## Ag2Au6Mn in No. 12, (100) in-plane biaxial strain of +2.4%
LDA (VWN) results
net spin moment: 0.47 Bohr magnetons per atom

## Co4Rh in I4/m
SevenNet-l3i5 (machine-learned potential) results
atomic volume: 11.5 Å³ per atom

## Ge2Y in No. 141
PET-OMat-S (machine-learned potential) results
atomic volume: 22.0 Å³ per atom

## C4H7I2NO2 in No. 9
DD-r²SCANH+SOC results
calculated minimum direct band gap: 4.729 eV

## α-nickel molybdate, (001) in-plane biaxial strain of +2.4%
DFT (r2SCAN) results
net spin moment: 0.33 Bohr magnetons per atom

## NbSn3S2Se6 in P2/m
r²SCAN+rVV10 results
DOS near EF (about ±0.4 eV): 0.223 states/eV per atom

## MoV7 in No. 123
r²SCAN+SOC results
DOS near EF (about ±0.2 eV): 1.495 states/eV per atom

## C2KO6Tl in No. 148
PBEsol+D3(BJ) results
remark: doubtful
directional harmonic mean hole mass ⟨1/mh*⟩⁻¹: 3.447 mₑ

## N2Ra in No. 15, (010) in-plane biaxial strain of -1.5%
PET-MAD-S 1.6 (machine-learned potential) results
atomic volume: 20.3 Å³ per atom

## C8H10N2 in P21/c, at 4 GPa
DFT (r2SCAN) results
calculated VBM–CBM gap: 6.00 eV

## BiHfMg2O6 in No. 146
DFT (r2SCAN) results
lattice parameter a: 5.364 Å
length of lattice vector c: 14.35 Å
crystallographic density Dx: 7.411 g cm⁻³
mean nearest-neighbor separation: 2.056 Å

## NbS4Se4W3 in No. 187, (0001) in-plane biaxial strain of -1%
r²SCAN+D3(BJ) results
lattice parameter a: 3.235 Å
length of lattice vector c: 25.38 Å
crystallographic density Dx: 7.861 g cm⁻³
mean nearest-neighbor separation: 2.468 Å
shortest Nb–neighbor distance in the first coordination shell: 2.553 Å
maximum first-shell bond length around niobium: 2.553 Å